Calculated properties

Within r2SCAN+rVV10, RbCeBeSe3 in P21/m is found to have a minimum beryllium–selenium bond distance d<sub>min</sub> of 2.18 angstrom, a minimum cerium–selenium bond distance d<sub>min</sub> of 2.93 angstrom and a minimum rubidium–selenium bond distance d<sub>min</sub> of 3.43 angstrom.

Zn<sub>3</sub>AuMg<sub>2</sub> in R-3m was studied in r²SCAN, where its shortest Zn–Zn bond length equals 2.57 angstrom, its minimum gold–zinc bond distance d<sub>min</sub> equals 2.63 angstrom and its minimum magnesium–gold bond distance d<sub>min</sub> equals 3.01 angstrom.